compound  space group  method  formation energy from the elements [eV/atom]
CoCuAl<sub>2</sub>  P4/mmm, No. 123  OFR2  -0.4